Calculated properties

Within r²SCAN, La substituting for Ga in alpha-gallium mononitride (+1 charge state with 1 unpaired e⁻) (remark: rough, as its electronic state depends on the k-points) is found to have a minimum lanthanum–nitrogen separation r_min of 2.27 Å, a 2nd to 3rd shortest La–N interatomic distance of 2.28 Å and a La–N distance (4th nearest N atom) of 2.31 Å.